Computed values

(101̄0) GaMgPd surface in P6̄2m, no. 189, 21.3 Å thick film | r²SCAN+SOC | average DOS within approximately ±0.2 eV of the Fermi level: 0.326 states/eV per atom
(1 1 0) CrN₂Nb₂Ru surface in P4mm, no. 99, 8.5 Å thick film | PBEsol | average DOS within approximately ±0.2 eV of the Fermi level: 0.706 states/eV per atom
SnTe₈TiZr₂ in P2/m, no. 10, 2D sheet, 1 layer thick | r²SCAN+D3(BJ) | average DOS within approximately ±0.2 eV of the Fermi level: 0.247 states/eV per atom
(1 0 0) Au₃Cu₄Rh surface in C2/m, no. 12, 8.0 Å thick film | N12 (remark: doubtful) | average DOS within approximately ±0.2 eV of the Fermi level: 0.454 states/eV per atom
(101̄0) Al₃Hf₂Ru surface in P6₃/mmc, no. 194, 13.6 Å thick film | r²SCAN | average DOS within approximately ±0.2 eV of the Fermi level: 0.716 states/eV per atom
AuBaMgZn in R3m, no. 160 | HSE06 | average DOS within approximately ±0.2 eV of the Fermi level: 0.431 states/eV per atom | average Fermi velocity: 7.217 10⁵ m/s
Y2Ga3Al3 in R-3m, (0001) surface, 9.3 Å film | HSE06 (remark: doubtful) | average DOS within approximately ±0.2 eV of the Fermi level: 0.533 states/eV per atom
(1 1 0) AuY₂Zn surface in Fm3̄m, no. 225, 10.0 Å thick film | OFR2 | average DOS within approximately ±0.2 eV of the Fermi level: 0.724 states/eV per atom
IrNb, (101) slab, ~9 Å thick, outermost Nb replaced by Ta | MGGAC | average DOS within approximately ±0.2 eV of the Fermi level: 0.786 states/eV per atom
(101̄0) Mn₅Rh surface in P6̄2m, no. 189, 15.1 Å thick film | WC | average DOS within approximately ±0.2 eV of the Fermi level: 1.280 states/eV per atom
(1 1 0) Au₅Pt₄ surface in I4/mmm, no. 139, 18.1 Å thick film | PBEsol | average DOS within approximately ±0.2 eV of the Fermi level: 0.806 states/eV per atom
CrB-type YGe in Cmcm | r²SCAN+rVV10 | average DOS within approximately ±0.2 eV of the Fermi level: 0.449 states/eV per atom | average Fermi velocity: 5.184 10⁵ m/s
InMgPt, (100) slab, ~14 Å thick, outermost In replaced by Sn | PBEsol | average DOS within approximately ±0.2 eV of the Fermi level: 0.401 states/eV per atom
(1 1 0) Pt₅ScZn₄ surface in P4/mmm, no. 123, 8.2 Å thick film | r²SCAN+SOC (remark: doubtful) | average DOS within approximately ±0.2 eV of the Fermi level: 0.463 states/eV per atom
MgPd3Au3 in P63/m, (10-10) surface, 12.8 Å film | WC | average DOS within approximately ±0.2 eV of the Fermi level: 0.289 states/eV per atom
(101̄0) Ga₆ScY₂ surface in P6/mmm, no. 191, 19.0 Å thick film | PBEsol | average DOS within approximately ±0.2 eV of the Fermi level: 0.508 states/eV per atom
(101̄0) AlCoHf surface in P6̄2m, no. 189, 5.9 Å thick film | PBEsol (remark: doubtful) | average DOS within approximately ±0.2 eV of the Fermi level: 0.904 states/eV per atom
(1 0 1) Ag₃Cu surface in P4/nmm, no. 129, 8.4 Å thick film | HSE06 | average DOS within approximately ±0.2 eV of the Fermi level: 0.280 states/eV per atom
Zr3Rh2PdAl3 in P-62m, (10-10) surface, 12.3 Å film | rev-vdW-DF2 | average DOS within approximately ±0.2 eV of the Fermi level: 0.741 states/eV per atom
half-Heusler RuSbZr | r²SCAN | average DOS within approximately ±0.2 eV of the Fermi level: 1.304 states/eV per atom | average Fermi velocity: 2.917 10⁵ m/s
AlCaGa₂Mg, (100) slab, ~11 Å thick, outermost Al replaced by Sn | HISS | average DOS within approximately ±0.2 eV of the Fermi level: 0.311 states/eV per atom
SrCo2GeP in I4mm, (100) surface, 3.8 Å film | r²SCAN+rVV10 | average DOS within approximately ±0.2 eV of the Fermi level: 0.694 states/eV per atom
Au5Ag2In3 in C2/c, (001) surface, 10.3 Å film | HSE06 | average DOS within approximately ±0.2 eV of the Fermi level: 0.264 states/eV per atom
(0 1 0) FeSc₄Te surface in C2/c, no. 15, 12.1 Å thick film | optB88-vdW | average DOS within approximately ±0.2 eV of the Fermi level: 1.251 states/eV per atom